formula & space group & case & method & m_h* (harmonic average over directions) [m0] & mean in-plane stress σ_∥ (positive = tensile) [GPa] \\
\hline
GeSi₂ & C2/c & (001) in-plane biaxial strain of -2.4% & DFT-PBE & 0.229 & -5.213 \\